Computed values

compound	system	functional	remark	energy referenced to the polar state [meV per 4-atom cell]
SnS-type Ge<sub>2</sub>STe monolayer, GeS side up and GeTe side down	polar distortion along zigzag, clamped to the polar-phase lattice constants	PBEsol	not checked against measurements; the gap closes away from the polar form, so it's sensitive to the k-mesh	104.71
SnS-type Sn<sub>2</sub>SSe monolayer, SnS side up and SnSe side down	in a form that is relaxed from a start with the two planes slid opposite ways, and the metals close together between the chalcogens, on the polar form's lattice	PBEsol	not checked against measurements	309.37
an SnS-type monolayer of SnSiSe2 (Si and Se above, Sn and Se below)	second-lowest form kept from a search in a 2×2 cell, on the polar form's lattice, space group P1	r2SCAN+rVV10	not checked against measurements; the gap closes away from the polar form, so it's sensitive to the k-mesh; only roughly relaxed, and may have returned to the polar or another known form	-50.00
2D SnSiTe<sub>2</sub> (SnS prototype), top Si+Te, bottom Sn+Te	nonpolar reference, at the polar phase's lattice	r2SCAN	not checked against measurements; the gap closes away from the polar form, so it's sensitive to the k-mesh	396.54